DFT results

crystal  system  theory  remark  forward barrier E_a,fwd, referenced to the adsorbed reactant [eV]
AlHCl(a) → AlH(a) + Cl(a) on the Al-terminated (10-11) face of Ni2Al3  -  RPBE//rev-vdW-DF2  -  0.39
the reaction Al(CH3)2Cl* → Al(CH3)Cl* + CH3* on Al/Co-terminated CoAl(110) precovered with 14.3 Al per nm²  0.91 nm² cell  rev-vdW-DF2  this method missed its lab check on clean surfaces' barriers; it may split as it lands  0.08
dissociation of adsorbed CH3CH2I into adsorbed CH2CH2I and H on I-precovered Ir(111) (4.8 I atoms per nm²)  A = 1.03 nm²  RPBE//rev-vdW-DF2  the layer rearranges into a higher form than its reference, and a lower one may exist; the reactant is unbound in this method, so this means little  1.36
dissociation step *SiH(CH3)3 → *SiH(CH3)2 + *CH3 on Br/Mo(110) with 5.3 Br atoms per nm² already on the surface  A = 1.12 nm²  r²SCAN+rVV10//rev-vdW-DF2  the same calculation in rev-vdW-DF2 missed its lab check on clean surfaces' barriers; the layer rearranges into a higher form than its reference, and a lower one may exist; only an estimate, as no saddle converged  0.58